{"compound": "chromium(II) fluoride (CrF2)", "space_group": "P21/c, No. 14", "system": "biaxially strained by +2.4% in the (100) plane", "method": "PBE+D3(BJ)", "remark": "doubtful", "frequency of the lowest Γ-point optical mode (negative values denote imaginary frequencies) [cm-1]": 59.74}